Q: What does DFT-r2SCAN give for RbErTe₄ in No. 125 (remark: no self-trapped carrier was found)?
A: The hole self-trapping energy is 0.00 eV.

Task: estimate the DFT-r2SCAN result for tetragonal zircon BiVO4 in I41/amd (remark: no self-trapped carrier was found).
Answer: hole self-trapping energy 0.00 eV

Q: What does DFT-r2SCAN give for BaMg₂O₃ in No. 36?
A: The hole self-trapping energy is 0.552 eV and the depth of the self-trapped hole's level is 1.49 eV.

Task: estimate the DFT-r2SCAN result for Ba₂Ta₂O₇ in No. 74.
Answer: hole self-trapping energy 0.544 eV and depth of the self-trapped hole's level 1.82 eV

Task: estimate the r2SCAN+rVV10 result for ZnPSeS₂ in No. 12 (remark: no self-trapped carrier was found).
Answer: hole self-trapping energy 0.00 eV

Q: What does r2SCAN+rVV10 give for Ag2AlBS4 in I-4 (remark: no self-trapped carrier was found)?
A: The hole self-trapping energy is 0.00 eV.

Q: What does r2SCAN+rVV10 give for BaHfN₂ in No. 129 (remark: no self-trapped carrier was found)?
A: The hole self-trapping energy is 0.00 eV.

Task: estimate the r2SCAN+rVV10 result for Ag₂InGaO₄ in No. 164 (remark: no self-trapped carrier was found).
Answer: hole self-trapping energy 0.00 eV

Q: What does DFT-r2SCAN give for chalcopyrite CuGaS2 in I-42d (remark: no self-trapped carrier was found)?
A: The hole self-trapping energy is 0.00 eV.

Task: estimate the r2SCAN+rVV10 result for Cu₂ZnSiTe₂Se₂ in No. 5 (remark: no self-trapped carrier was found).
Answer: hole self-trapping energy 0.00 eV

Task: estimate the DFT-r2SCAN result for PbCu₂SiS₄ in No. 154 (remark: no self-trapped carrier was found).
Answer: hole self-trapping energy 0.00 eV

Task: estimate the r2SCAN+rVV10 result for Ba2In2O5 in Ima2 (remark: no self-trapped carrier was found).
Answer: hole self-trapping energy 0.00 eV